First-principles data

Q: What does LAK ΔSCF on r²SCAN geometries give for an O atom (neighbours In at 2.17 Å (which has 6 O), In at 2.17 Å (6 O), In at 2.24 Å (6 O), In at 2.30 Å (5 O); 2.86 Å from the defect) at an O vacancy with one H 2.1 Å away (charge -1; as H on metal; the missing O was bonded to 3 In; the metals nearest to the vacant site are In at 1.7 Å, In at 1.8 Å, In at 2.2 Å, In at 3.6 Å and In at 3.9 Å) in amorphous oxide of In and Zn in the atomic ratio 5:1 (remark: not checked against measurements; a learned potential made the glass; the structure isn't a minimum in HSE06; metals trap two of the electrons, and in HSE06 such forms are almost never as stable as charge +1; without the cell's charged background, about 0.2 eV higher per unit of positive charge)?
A: The core-level O 1s binding-energy shift (relative to its element's mean in the defect-free film) is -0.17 eV.

Task: estimate the HSE06 ΔSCF result for an O atom (bonded to 1 N at 1.50 Å and 2 Si at 1.71 to 1.77 Å; bonded to the added N; 1.4 Å into the amorphous SiO2 from the interface) at an O vacancy with added N (charge +1; 1.6 Å into the amorphous SiO2 from the interface) in a stack of amorphous SiO2 on amorphous InGaZnO4 (model 2) (remark: atoms' shifts narrowly missed their lab check; one small model of the interface).
Answer: core-level O 1s binding-energy shift (relative to the same atom without the defect) 2.81 eV

Task: estimate the r²SCAN ΔSCF on HSE06 geometries result for an O atom (bonded to 3 Al at 1.77 to 1.85 Å; 1.6 Å into the amorphous Al2O3 from the interface) in a stack of amorphous Al2O3/amorphous InGaZn4O7 heterostructure (remark: atoms' shifts narrowly missed their lab check; one small model of the interface).
Answer: core-level O 1s binding-energy shift (relative to the mean line inside the amorphous Al2O3) -0.34 eV

Q: What does r²SCAN ΔSCF on HSE06 geometries give for an added O atom (bonded to 1 Si at 1.60 Å and 1 Hf at 2.08 Å with an angle of 162°; 0.6 Å into the amorphous HfO2 from the interface) at a Si dangling bond (backed by three Si) with added O (charge -1; 0.1 Å into the amorphous HfO2 from the interface) in a stack of HfO2 layer on the (001) surface of silicon (remark: atoms' shifts narrowly missed their lab check; one small model of the interface)?
A: The core-level O 1s binding-energy shift (relative to the mean line inside the amorphous HfO2 without the defect) is -1.01 eV.

Q: What does all-electron r²SCAN ΔSCF on r²SCAN+rVV10 geometries give for an O atom (bonded to V) of gaseous trichlorooxovanadium (VOCl3) (isolated molecule) (remark: its lab check passed, but lacked some of these elements)?
A: The core-level O 1s binding-energy shift (relative to O bonded to 2 H in gaseous H2O) is -1.40 eV.

Q: What does PBEsol ΔSCF on HSE06 geometries give for an O atom (bonded to 1 Zn at 1.94 Å and 3 In at 2.13 to 2.21 Å; 3.2 Å from the defect's centre; 3.0 Å into the amorphous InGaZnO4 from the interface) at an O vacancy with added N (charge -1; 0.1 Å into the amorphous InGaZnO4 from the interface) in a stack of amorphous Al2O3/amorphous InGaZnO4 heterostructure (remark: atoms' shifts narrowly missed their lab check; one small model of the interface; includes a wider rearrangement of the stack)?
A: The core-level O 1s binding-energy shift (relative to the same atom without the defect) is -0.19 eV, the initial-state part of the O 1s shift (relative to the same atom without the defect) is -0.15 eV and the final-state (screening) part of the O 1s shift (relative to the same atom without the defect) is -0.04 eV.

Task: estimate the HSE06 ΔSCF result for an O atom (bonded to 2 Si at 1.56 to 1.71 Å with an angle of 144°; 2.3 Å from the defect's centre; 4.7 Å into the amorphous SiO2 from the interface at the N face (000-1) of GaN) at an O vacancy (charge +2; 4.1 Å into the amorphous SiO2 from the interface at the N face (000-1) of GaN) in a stack of SiO2/GaN (polar faces) (remark: atoms' shifts narrowly missed their lab check; one small model of the interface).
Answer: core-level O 1s binding-energy shift (relative to the mean line inside the amorphous SiO2 without the defect) 2.91 eV

Q: What does PBEsol ΔSCF on r²SCAN+rVV10 geometries give for an O atom (in AlClHO; bonded to H and Al; accepting an H bond from O) of the adsorbed product of the step O-AlCl2* + H2O → O-AlCl(OH)* + HCl (earlier: AlCl3 monomer binds at O-H and loses Cl as HCl) on hydroxylated (0001) surface of hexagonal La2O3 with 10.0 OH groups per nm² (coverage 0.83 per nm²) (remark: not checked against measurements; one of several forms of this termination; the surface is metastable, as it has a lower form; the product may have lower forms; a little less sure, as it converged slowly)?
A: The core-level O 1s binding-energy shift (relative to O bonded to 2 H in gaseous H2O) is -4.27 eV.